Simulation summary

Task: estimate the r²SCAN result for La<sub>2</sub>Pd<sub>4</sub>SbP<sub>3</sub> in P-4m2, no. 115.
Answer: states at Fermi level with spin-orbit coupling 0.53 per eV per atom

Task: estimate the r²SCAN result for Ca<sub>2</sub>Pt<sub>3</sub>Cu in P6<sub>3</sub>/mmc, no. 194.
Answer: states at Fermi level with spin-orbit coupling 0.43 per eV per atom and cohesive energy with spin-orbit coupling 4.76 eV/atom

Q: What does r²SCAN give for Hf<sub>4</sub>MnSb<sub>2</sub> in I4/mcm, no. 140?
A: The states at Fermi level with spin-orbit coupling is 0.54 per eV per atom.

Task: estimate the r²SCAN result for Y<sub>2</sub>PtGe<sub>2</sub> in P4/mbm, no. 127.
Answer: states at Fermi level with spin-orbit coupling 0.42 per eV per atom

Task: estimate the r2SCAN+rVV10 result for KCe<sub>2</sub>Te<sub>6</sub> in Amm2, no. 38.
Answer: states at Fermi level with spin-orbit coupling 0.53 per eV per atom

Task: estimate the r²SCAN result for CaCuSn in Imm2, no. 44.
Answer: states at Fermi level with spin-orbit coupling 0.35 per eV per atom

Q: What does r²SCAN give for Pt<sub>12</sub>Ga<sub>3</sub>Ge in P4/mmm, no. 123?
A: The states at Fermi level with spin-orbit coupling is 0.46 per eV per atom.

Task: estimate the r²SCAN result for AuIn<sub>2</sub>Ga<sub>2</sub> in P4/mbm, no. 127.
Answer: states at Fermi level with spin-orbit coupling 0.38 per eV per atom

Task: estimate the r2SCAN+rVV10 result for ZrTeSeS in P2<sub>1</sub>/m, no. 11.
Answer: states at Fermi level with spin-orbit coupling 0.05 per eV per atom

Q: What does r²SCAN give for YRhIr2Ga4 in R-3m?
A: The states at Fermi level with spin-orbit coupling is 0.36 per eV per atom.

Task: estimate the r²SCAN result for Mg2HfNi9 in R-3m.
Answer: states at Fermi level with spin-orbit coupling 0.73 per eV per atom and cohesive energy with spin-orbit coupling 4.43 eV/atom

Task: estimate the r2SCAN+rVV10 result for Cs3Pb2Cl9 in P-3m1.
Answer: states at Fermi level with spin-orbit coupling 0.04 per eV per atom

Task: estimate the r²SCAN result for Ba<sub>2</sub>Pt<sub>5</sub>Si<sub>4</sub> in C2/m, no. 12.
Answer: states at Fermi level with spin-orbit coupling 0.45 per eV per atom

Task: estimate the r²SCAN result for Co2IrSi in F-43m.
Answer: states at Fermi level with spin-orbit coupling 0.54 per eV per atom and cohesive energy with spin-orbit coupling 5.35 eV/atom

Task: estimate the r²SCAN result for La<sub>10</sub>In<sub>3</sub>Te<sub>3</sub> in P-62m, no. 189.
Answer: states at Fermi level with spin-orbit coupling 0.82 per eV per atom

Task: estimate the r²SCAN result for Hf<sub>4</sub>CAs<sub>2</sub>N in P-3m1, no. 164.
Answer: states at Fermi level with spin-orbit coupling 0.33 per eV per atom

Q: What does r²SCAN give for CoAuZn₂ in P4/mmm?
A: The states at Fermi level with spin-orbit coupling is 0.30 per eV per atom.

Task: estimate the r²SCAN result for Pr<sub>3</sub>Os<sub>2</sub>O<sub>10</sub> in C2/m, no. 12 (remark: 4f levels left out).
Answer: states at Fermi level with spin-orbit coupling 0.23 per eV per atom

Task: estimate the r2SCAN+rVV10 result for Sr2AgAu3Sb4 in P-4m2.
Answer: states at Fermi level with spin-orbit coupling 0.29 per eV per atom

Task: estimate the r²SCAN result for La<sub>9</sub>ScSn<sub>2</sub> in P4/mmm, no. 123.
Answer: states at Fermi level with spin-orbit coupling 1.09 per eV per atom

Q: What does r2SCAN+U+rVV10 give for Rb<sub>2</sub>NiI<sub>5</sub> in I4mm, no. 107?
A: The states at Fermi level with spin-orbit coupling is 0.13 per eV per atom.

Task: estimate the r²SCAN result for La3Cu4Sn2Ge2 in Immm.
Answer: states at Fermi level with spin-orbit coupling 0.25 per eV per atom

Q: What does r²SCAN give for Th<sub>4</sub>P<sub>3</sub>S in R-3m, no. 166?
A: The states at Fermi level with spin-orbit coupling is 0.60 per eV per atom.

Task: estimate the r2SCAN+rVV10 result for WMo3Te4S4 in P-6m2.
Answer: states at Fermi level with spin-orbit coupling 0.12 per eV per atom